First-principles data

We ran r²SCAN on yttrium oxyorthogermanate (Y2GeO5) in C2/c and found that its E_f is -3.18 eV atom⁻¹.
We ran LDA on Ta4NiSi in P4/nbm and found that its E_f is -0.48 eV atom⁻¹.
When ScMgRh4Pb2 in R-3m is calculated with r²SCAN, the E_f is -0.51 eV atom⁻¹.
When Na2Ba3Te2F4 in I4/mmm is calculated with r2SCAN+rVV10, the E_f is -2.98 eV atom⁻¹.
We ran PBEsol on LaAuSiH in P3m1 and found that its E_f is -0.75 eV atom⁻¹.
When CaBe2(BO3)2 in P-1 is calculated with r²SCAN, the E_f is -2.91 eV atom⁻¹.
When Rb2Na3Mg2Sb6 in P4mm is calculated with r²SCAN, the E_f is -0.48 eV atom⁻¹.
We ran r2SCAN+rVV10 on Rb2AgScF6 in R-3 and found that its E_f is -3.22 eV atom⁻¹.
We ran r²SCAN on LuAlF6 in Pn-3 and found that its E_f is -4.10 eV atom⁻¹.
We ran PBEsol on dicopper antimonide (Cu2Sb) in P4/nmm and found that its E_f is 0.01 eV atom⁻¹. As measured, it has a formation enthalpy of -12.6 kJ/mol (γ).
We ran r²SCAN on antiperovskite Sc3InN and found that its E_f is -1.27 eV atom⁻¹.
We ran r2SCAN+rVV10 on ThBi3 in Pm-3m and found that its E_f is -0.40 eV atom⁻¹.
When TbH4 in I4/mmm is calculated with r²SCAN, the E_f is -0.20 eV atom⁻¹.
We ran r²SCAN on LiTh2AlSi2 in P-6m2 and found that its E_f is -0.59 eV atom⁻¹.
We ran r²SCAN on CsAu3 in P-62m and found that its E_f is -0.26 eV atom⁻¹.
We ran r2SCAN+rVV10 on InAlSb2 in P3m1 and found that its E_f is -0.20 eV atom⁻¹.
When zircon terbium orthovanadate is calculated with r²SCAN, the E_f is -3.31 eV atom⁻¹.
When NaScO2 in I41/amd is calculated with r²SCAN, the E_f is -3.04 eV atom⁻¹.
We ran r²SCAN on B2 cobalt monoaluminide in Pm-3m and found that its E_f is -0.54 eV atom⁻¹. In experiments on it, the formation enthalpy is -26.4 kcal/mol (CsCl type).
We ran r2SCAN+U on rutile manganous fluoride and found that its E_f is -2.95 eV atom⁻¹. Experimentally, MnF2 (P42/mnm) has a formation enthalpy of -189 kcal/mol, or -2.732 eV/atom (298 K).
When CaAu2 in I4/mmm is calculated with PBE, the E_f is -0.67 eV atom⁻¹.
We ran r2SCAN+rVV10 on Li4CdSb2 in Pmn21 and found that its E_f is -0.62 eV atom⁻¹.
When half-Heusler TaIrGe is calculated with r²SCAN, the E_f is -0.70 eV atom⁻¹.
When LuCrF6 in R-3 is calculated with r2SCAN+U, the E_f is -3.51 eV atom⁻¹.
When ThCuBi in P63/mmc is calculated with r2SCAN+rVV10, the E_f is -0.39 eV atom⁻¹.
When Mg5SiSb2 in R-3m is calculated with r2SCAN+rVV10, the E_f is -0.38 eV atom⁻¹.
When AlSiS4 in I-4 is calculated with r²SCAN, the E_f is -0.70 eV atom⁻¹.
We ran PBEsol on Pt2CuZn in Fm-3m and found that its E_f is -0.36 eV atom⁻¹.
We ran PBE on CeCo2B6 in Immm and found that its E_f is -0.51 eV atom⁻¹.
We ran r2SCAN+rVV10 on Ti3PdO in Pm-3m and found that its E_f is -1.42 eV atom⁻¹.
We ran r2SCAN+rVV10 on TlBiCl4 in P2/c and found that its E_f is -1.23 eV atom⁻¹.
We ran r²SCAN on ScRhPd2H2 in I4/mmm and found that its E_f is -0.55 eV atom⁻¹.